{"compound": "C2H7NS", "space_group": "Cc, monoclinic", "method": "RPA@r²SCAN", "energy of formation [eV/atom]": -0.2}
{"compound": "B2PAs", "space_group": "P3m1", "system": "+1.2% biaxial strain in the (0001) plane", "method": "SCAN", "energy relative to the unstrained cell [meV/atom]": 4.794, "mean in-plane stress, positive in tension [GPa]": 5.081}
{"compound": "Mg3In2Ge3", "space_group": "Immm, orthorhombic", "method": "r²SCAN", "energy of formation [eV/atom]": 0.0}
{"compound": "Ge2TeS3", "space_group": "C2, monoclinic", "system": "under uniaxial strain of +1% in the [010] direction", "method": "revTPSS", "volume [Å³/atom]": 25}
{"compound": "barium metasilicate (BaSiO3)", "space_group": "R-3m, rhombohedral", "method": "HSE03", "calculated smallest direct gap [eV]": 5.381}
{"compound": "Au2Cu3", "space_group": "R-3m", "method": "r²SCAN", "density [g/cm³]": 13.58, "mean distance to the nearest neighbour [Å]": 2.607, "lattice constant a [Å]": 2.798, "lattice constant c [Å]": 31.63, "mean distance from the Cu site to its 12 nearest neighbours [Å]": 2.713}
{"compound": "CTe2", "space_group": "Cmce", "system": "at 6 GPa", "method": "r²SCAN+D3(BJ)", "remark": "without LO-TO splitting", "top optical phonon [cm-1]": 1017}
{"compound": "Cr2TaMoC4", "space_group": "Pmm2, orthorhombic", "system": "under uniaxial strain of -1.5% in the [010] direction", "method": "N12", "density of states within about 0.2 eV of the Fermi level [states/eV per atom]": 0.501}
{"compound": "NpSn3", "space_group": "Pm-3m", "method": "optPBE-vdW", "energy of formation [eV/atom]": -0.2}
{"compound": "TlCrF6", "space_group": "R-3, rhombohedral", "system": "+1.5% equibiaxial strain in (0001)", "method": "SOGGA11-X", "largest spin moment on one atom [μB]": 2.862}
{"compound": "Ba2CoHgO4", "space_group": "P2/m, monoclinic", "method": "r²SCAN", "hole mass (harmonic mean over directions) [m_e]": 1.453, "largest spin moment on one atom [μB]": 2.494}
{"compound": "L12 PtCu3", "method": "rSCAN", "remark": "doubtful", "mean Fermi velocity [10⁵ m/s]": 5.709}
{"compound": "PdPtBi2O8", "space_group": "P2/m, monoclinic", "system": "-0.5% equibiaxial strain in (100)", "method": "PET-OMAD-S (machine-learned potential)", "volume [Å³/atom]": 13}
{"compound": "Si5C", "space_group": "P2/m, monoclinic", "system": "-2.25% equibiaxial strain in (001)", "method": "revTPSS", "calculated band gap [eV]": 0.0}
{"compound": "LuNi2TaO6", "space_group": "R3", "method": "HSE", "elastic Debye temperature [K]": 455.1}
{"compound": "PbTi3O7", "space_group": "P2_1/m, monoclinic", "system": "under uniaxial strain of -2% in the [100] direction", "method": "r²SCAN", "longest distance from O to its first shell of neighbours [Å]": 2.242, "mean transverse strain [%]": 0.516}
{"compound": "Sc12AlSn3", "space_group": "P4/mmm, tetragonal", "method": "r²SCAN", "energy of formation [eV/atom]": -0.4}
{"compound": "Fr2ZnCdAs2", "space_group": "P-6m2, hexagonal", "system": "+0.5% equibiaxial strain in (0001)", "method": "PET-MAD-S 1.6 (machine-learned potential)", "volume [Å³/atom]": 35}
{"compound": "MoSi2-type Ti2Pd", "space_group": "I4/mmm", "method": "BEEF-vdW", "density of states within about 0.2 eV of the Fermi level [states/eV per atom]": 0.695, "mean Fermi velocity [10⁵ m/s]": 3.838}
{"compound": "HfTiCo2B6", "space_group": "C2/m, monoclinic", "method": "r²SCAN", "shortest distance from Co to its first shell of neighbours [Å]": 1.976, "longest distance from Co to its first shell of neighbours [Å]": 2.273}
{"compound": "spinel nickel germanate", "method": "HSE", "calculated band gap [eV]": 3.8}
{"compound": "Ti2ZnGa", "space_group": "P4/mmm, tetragonal", "system": "+1.2% equibiaxial strain in (001)", "method": "HSE", "calculated band gap [eV]": 0.0}
{"compound": "GeSi5", "space_group": "P3m1, trigonal", "system": "under uniaxial strain of -2.4% in the [11-20] direction", "method": "GFN1-xTB (tight binding)", "volume [Å³/atom]": 22}
{"compound": "Y2CuAgSe4", "space_group": "Pm, monoclinic", "system": "+2.4% equibiaxial strain in (001)", "method": "PBE0-1/3", "calculated band gap [eV]": 3.4}